formula & system & functional & remark & cell-specific log10 permeability (mol/(m s Pa), dilute gas, T = 25 °C) & cell-specific log10 permeability (mol/(m s Pa), dilute gas, T = 200 °C) & cell-specific log10 permeability (mol/(m s Pa), dilute gas, T = 400 °C) & cell-specific log10 permeability (mol/(m s Pa), dilute gas, T = 900 °C) \\
\hline
compacted amorphous SiO$_2$ & one N2 molecule, one amorphous cell, at its Si7O7 ring bottleneck, nearest atom 1.93 Å from the center in the gas-free matrix, minimum penetrant–matrix distance N–O 2.45 Å & transition-state theory on r2SCAN+rVV10 & not checked against measurements; the glass is a bond-switching model; uncertain by an order of magnitude or more; a real film may be far more permeable & -50.9 & -37.8 & -31.1 & -24.3 \\